First-principles data

At the PBE0-D3(BJ) level, the gas-phase reaction NiMe2(tmeda) → NiMe(tmeda) + Me (tmeda: tetramethylethylenediamine) shows a d_reactant(Ni-C), leaving ligand of 1.904 Å, a Σ(Wiberg-Mayer bond orders) to the leaving ligand of 0.71, a relaxed force constant of the bond that breaks of 207 N/m, an atoms-in-molecules (AIM) charge on the leaving ligand in the reactant of -0.38 e and an electronic dissociation energy to frozen fragments of 266 kJ/mol.